α-cristobalite SiO2(101) surface with 4.9 single silanol groups per nm², band of the Si-O stretch of OH bonded to Si (mixed with the motion of the slab's own bonds; 5 modes per cell) at the reacting site after the step O-SiMe3* + Al2Me6 → O-Al2Me5* + SiMe4 (earlier: SiMe3(NMe2) binds at O-H and loses NMe2 as HNMe2), cell area 1.6 nm² by r2SCAN+rVV10 (remark: not checked against measurements; the product may have lower forms) → I_IR per cell (E ⊥ surface) 160 km/mol